{"formula": "MoIrGe2", "sg": "P21", "xc": "DFT-r2SCAN", "average nearest-neighbor distance at the 13-coordinate Ir site [Å]": 2.838}
{"formula": "ordered IrGe0.5Si0.5", "sg": "P2_1, no. 4", "xc": "DFT-PBE", "average nearest-neighbor distance at the 13-coordinate Ir site [Å]": 2.793}